[rev-vdW-DF2] adsorbed MoO2I on Mo(110) with preadsorbed O at 10.7 atoms/nm², lateral cell area: 1.12 nm² (remark: this method missed its lab check on clean surfaces; the layer rearranges into a higher form than its reference, and a lower one may exist; a bond is so stretched that an adsorbate may be little more than its pieces; an adsorbed state may be short-lived; the layer has a lower arrangement that the search missed): change in adsorbate binding energy from the clean surface (positive = weakened, negative = strengthened) = 2.09 eV
[r²SCAN+rVV10//rev-vdW-DF2] H2 adsorbed on Ru(0001) precovered with 1.9 PhEt per nm², 1.59 nm² cell, PhEt: ethylbenzene (remark: the same calculation in rev-vdW-DF2 missed its lab check on clean surfaces; an adsorbed state may be short-lived; it may split as it lands; the clean surface's cell may differ in width): change in adsorbate binding energy from the clean surface (positive = weakened, negative = strengthened) = 0.11 eV
[optB88-vdW//rev-vdW-DF2] Ni(CH2CHCH2) adsorbed on Al/Ni-terminated NiAl(110) precovered with 12.8 Al per nm², 0.94 nm² cell (remark: the same calculation in rev-vdW-DF2 missed its lab check on clean surfaces; it binds differently on the clean surface): change in adsorbate binding energy from the clean surface (positive = weakened, negative = strengthened) = -1.37 eV
[optB88-vdW//rev-vdW-DF2] adsorbed N2 on Rh(111) with preadsorbed Cl at 7.0 atoms/nm², lateral cell area: 1.01 nm² (remark: the same calculation in rev-vdW-DF2 missed its lab check on clean surfaces; it binds differently on the clean surface): change in adsorbate binding energy from the clean surface (positive = weakened, negative = strengthened) = 0.48 eV